Ga2Al2NP3 (Cm) | PET-OMat-S (machine-learned potential) | bulk modulus: 91 GPa
Li2AgAuAs4 (P1) | PET-MAD-S 1.6 (machine-learned potential) | bulk modulus: 39 GPa
NaAl2S3I (Cm) | PET-OMat-S (machine-learned potential) | bulk modulus: 25 GPa
cesium thallium silver bromide CsTlAg2Br4 (I222, orthorhombic) | HSE06 (remark: doubtful: this method may have relaxed the cell to another structure than the given one) | bulk modulus: 7 GPa
TaW3Pt2 intermetallic (Cmmm, orthorhombic) | HSE06 | bulk modulus: 305 GPa
scandium silver vanadium telluride Sc3Ag3VTe8 (R-3m, rhombohedral) | PET-OMat-S (machine-learned potential) | bulk modulus: 44 GPa
Zn2RhAl3 intermetallic (R-3m, rhombohedral), under 10 GPa | HSE06 | bulk modulus: 147 GPa
ordered CaMg0.5Zn1.5Ag2 (P-4m2, tetragonal) | PET-MAD-S 1.6 (machine-learned potential) | bulk modulus: 54 GPa
sodium gold arsenide NaAu2As (Cmcm, orthorhombic) | PET-MAD-S 1.6+D3(BJ) (machine-learned potential) | bulk modulus: 41 GPa
WMo6 (C2/m) | EAM (force field) | bulk modulus: 277 GPa
Rh3CuAl2 intermetallic (P3m1, trigonal) | GGA-PBEsol | bulk modulus: 195 GPa
CaAu2Al intermetallic (P63/mmc, hexagonal) | PET-OMAD-S (machine-learned potential) | bulk modulus: 71 GPa
Cu2ScInO4 (R-3m) | GGA-PBEsol | bulk modulus: 142 GPa
VFeCoPt intermetallic (Pmmm, orthorhombic) | PET-OMat-S (machine-learned potential) | bulk modulus: 150 GPa
IrAg7 intermetallic (Fm-3m, cubic), at the lattice parameters of IrPd7 | r²SCAN | bulk modulus: 243 GPa
TaTi2W3Al2 intermetallic (C2, monoclinic) | PET-OMat-S (machine-learned potential) | bulk modulus: 177 GPa